{"formula": "Cl-doped ZnSe (F-43m, 6.9×10²⁰ cm⁻³, 3.12% of Se sites substituted)", "case": "periodic array of neutral dopants, at the undoped r2SCAN lattice, no spin-orbit coupling", "xc": "LAK on r²SCAN geometries", "remark": "not checked against measurements", "EF relative to the CB edge (undoped host, rigid bands, equal number of added electrons) [eV]": 1.073, "density of states at the Fermi energy for a rigid-band model of the pristine host with equal electron density [per eV per cm³]": 2.2e+21}
{"formula": "MgZnO2 (Pmc21) with In replacing 6.25% of the Zn atoms, i.e. 1.3×10²¹ In atoms per cm³", "case": "ordered alloy, periodic array of neutral dopants, at the undoped r2SCAN lattice, no spin-orbit coupling", "xc": "HSE06 on r²SCAN geometries", "remark": "not checked against measurements", "EF relative to the CB edge (undoped host, rigid bands, equal number of added electrons) [eV]": 1.103, "density of states at the Fermi energy for a rigid-band model of the pristine host with equal electron density [per eV per cm³]": 2.2e+21}
{"formula": "ZnSe (F-43m) with Br on 1.56% of the Se sites (3.4×10²⁰ cm⁻³)", "case": "periodic array of neutral dopants, at the undoped r2SCAN lattice, no spin-orbit coupling", "xc": "LAK on r²SCAN geometries", "remark": "not checked against measurements", "EF relative to the CB edge (undoped host, rigid bands, equal number of added electrons) [eV]": 0.802, "density of states at the Fermi energy for a rigid-band model of the pristine host with equal electron density [per eV per cm³]": 9.2e+20}
{"formula": "GaAlAs2 (P-4m2) containing 1.4×10²¹ Si atoms/cm³ in place of 12.5% of the Al atoms", "case": "ordered alloy, periodic array of neutral dopants, at the undoped r2SCAN lattice, no spin-orbit coupling", "xc": "HSE06 on r²SCAN geometries", "remark": "not checked against measurements; the sampled k-points may miss some valleys", "εF − εc for the undoped host with a jellium background at matched electron concentration [eV]": 0.505}
{"formula": "BP (F-43m) at 3.12% C occupancy of the B site (1.3×10²¹ C atoms per cm³)", "case": "periodic array of neutral dopants, at the undoped r2SCAN lattice, no spin-orbit coupling", "xc": "r2SCAN meta-GGA", "remark": "not checked against measurements", "εF − εc for the undoped host with a jellium background at matched electron concentration [eV]": 0.305}